## AgAlS2 [P3m1], +3.38% shear strain between [0001] and [11-20]
PBEsol+D3(BJ) results
computed electronic band gap: 1.7 eV
expt.: unstrained AgAlS2 (chalcopyrite, I-42d): band gap 3.13 eV